Simulation summary

At the PBE+D3(BJ) level, Bi1 S4 V1 (P2/m, No. 10) (+1.5% strain along [010], no Poisson relaxation) shows a largest spin moment on one atom of 0.280 μB, an energy relative to the unstrained cell of 1.368 meV/atom and a uniaxial stress, positive in tension of 1.614 GPa. At the DFT-PBEsol level, A-type Gd<sub>2</sub>O<sub>3</sub> (-4.5% uniaxial deformation along [1-100]) shows a largest spin moment on one atom of 6.752 μB, an energy relative to the unstrained cell of 10.20 meV/atom and a uniaxial stress, positive in tension of -5.416 GPa. According to DFT-PBEsol, Ag1 Cr1 Hf1 S4 (P2/m, No. 10) has a largest spin moment on one atom of 2.761 μB. At the DFT-r2SCAN level, Cd3 Co1 O4 (Pm, No. 6) shows a largest spin moment on one atom of 2.423 μB. At the DFT-PBEsol level, BaNiF4 (Cmc21) (-0.75% uniaxial strain along [100]) shows a largest spin moment on one atom of 1.683 μB, an energy relative to the unstrained cell of 0.275 meV/atom and a uniaxial stress, positive in tension of -0.759 GPa. Measurements on unstrained BaNiF4 (orthorhombic, Cmc21) find an ordered moment of 1.96 μB (for Ni, 4.2 K). At the DFT-HSE06 level, a 2D form of S2 Se2 Sn1 V1 (remark: doubtful) shows a largest spin moment on one atom of 1.361 μB. At the DFT-r2SCAN level, Mn5 O12 Re2 (C2/m, No. 12) shows a largest spin moment on one atom of 4.400 μB. According to DFT-PBE, CrAl2N3 (Pmmn) (on the lattice of TiAl2N3) has a largest spin moment on one atom of 2.886 μB. At the r2SCAN+rVV10 level, Co1 Na2 O4 Sn1 (C2/m, No. 12) ((001)-plane biaxial strain: +2%, cell clamped out of plane) shows a largest spin moment on one atom of 2.584 μB. At the DFT-r2SCAN level, As1 Ce2 N1 (P3m1, No. 156) shows a largest spin moment on one atom of 0.881 μB. At the DFT-r2SCAN level, Hf1 O8 Ti2 V1 (Cmmm, No. 65) shows a largest spin moment on one atom of 0.963 μB. At the rSCAN level, Cs2CuF6 (Fm-3m) (-4.5% biaxial strain in the (001) plane) shows a largest spin moment on one atom of 0.514 μB. According to HSE06@PBE, cubic K<sub>2</sub>ReBr<sub>6</sub> (Fm-3m, No. 225) (remark: not the ground state) has a largest spin moment on one atom of 2.209 μB. At the DFT-r2SCAN level, SrCaTiMnO6 (Pmmm) (+1.5% biaxial strain in the (001) plane) shows a largest spin moment on one atom of 2.713 μB. At the DFT-r2SCAN level, Ag2 F5 Ni1 (C2/c, No. 15) shows a largest spin moment on one atom of 1.830 μB. According to DFT-r2SCAN, Al2 Cr2 Na2 O7 (Cc, No. 9) has a largest spin moment on one atom of 2.900 μB. At the PBE+U level, FeCo2Nb2O8 (C2/c) shows a largest spin moment on one atom of 3.750 μB. At the DFT-HSE06 level, Cu3 O4 Ti1 (P2/m, No. 10) shows a largest spin moment on one atom of 0.724 μB. At the DFT-r2SCAN level, F4 Ni1 Rb1 (Pmmn, No. 59) shows a largest spin moment on one atom of 2.130 μB. According to DFT-r2SCAN, Cr1 Cs1 O3 Rb1 (Cmce, No. 64) has a largest spin moment on one atom of 1.750 μB. According to DFT-r2SCAN, Mn2SbVO6 (P-1) has a largest spin moment on one atom of 4.510 μB. At the vdW-DF2 level, a 2D form of Cd1 Cl6 Ni2 shows a largest spin moment on one atom of 1.483 μB. According to DFT (LDA), Br1 Gd1 O1 (P4/nmm, No. 129) (-3% biaxial strain parallel to (001)) has a largest spin moment on one atom of 6.872 μB. At the PBE+U level, Eu1 Mg2 Ni8 Y1 (R3m, No. 160) shows a largest spin moment on one atom of 6.670 μB. At the DFT-PBE level, Co1 Nb6 Zn6 (R-3m, No. 166) shows a largest spin moment on one atom of 1.190 μB. At the PBE+D3(BJ) level, MnBi2Se2Te2 (R3m) (+1% biaxial strain in the (0001) plane) shows a largest spin moment on one atom of 4.221 μB, an energy relative to the unstrained cell of 1.281 meV/atom and a mean in-plane stress, positive in tension of 0.754 GPa. According to DFT-PBEsol, F10 Fe2 Mg1 Zn1 (C2, No. 5) (remark: not the ground state) has a largest spin moment on one atom of 4.163 μB. At the WC level, Mn1 O8 Zn6 (Fm-3m, No. 225) shows a largest spin moment on one atom of 2.579 μB. According to PBEsol+U, Ge1 Mn1 O4 (Cmmm, No. 65) (-1% biaxial strain parallel to (001)) has a largest spin moment on one atom of 2.908 μB. At the PBE+U level, Co1 O5 V2 (Cc, No. 9) shows a largest spin moment on one atom of 2.680 μB. According to DFT-PBE, Au1 Cr1 O2 (R-3m, No. 166) (P = 10 GPa) has a largest spin moment on one atom of 2.726 μB. According to DFT-r2SCAN, Cs2 Fe3 O6 Rb3 (I-42d, No. 122) has a largest spin moment on one atom of 3.830 μB.